PET-MAD-S 1.6+D3(BJ) (machine-learned potential) run on kawazulite (Bi2Te2Se), +5.4% [11-20]/[1-100] shear strain finished: minimum optical phonon frequency ω_min at the Γ point (imaginary modes negative) = 35.50 1/cm
MACE-MPA-0 (machine-learned potential) run on ZnCoRhTa (I-4m2, #119) finished: minimum optical phonon frequency ω_min at the Γ point (imaginary modes negative) = 117.9 1/cm